Calculated properties

We ran DD-RSH-CAM on Ba on Ge's site in cristobalite-like GeSe2 (I-42d) (remark: this charge state isn't settled) and found that its minimum Ba–Se interatomic distance in charge state +4 is 3.23 Å, its Ba displacement from the ideal lattice site, charge state +4 is 2.32 Å, its minimum Ba–Se interatomic distance in charge state +2 is 3.19 Å, its Ba displacement from the ideal lattice site, charge state +2 is 2.19 Å, its minimum Ba–Se interatomic distance in charge state +1 is 3.09 Å and its Ba displacement from the ideal lattice site, charge state +1 is 2.40 Å.